Calculated properties

formula; case; theory; remark; EB(Cu 2p3/2) (EF = 0, calibrated to one experimental line) [eV]; XPS chemical shift of Cu 2p3/2 from the substrate component [eV]
clean Cu(111) surface; "surface Cu atom (bonded to 9 Cu, and to Cl of the adsorbate; 0.1 Å above the adsorbate-free surface's top heavy atom; one of 3 alike) beside the adsorbed product of the step HfCl4 → HfCl3* + Cl*, coverage 1.14 × 10¹⁴ cm⁻²"; PBEsol ΔSCF on r2SCAN+rVV10 geometries; "its lab check passed, but had no case like this; the product may have lower forms"; 932.56; -0.25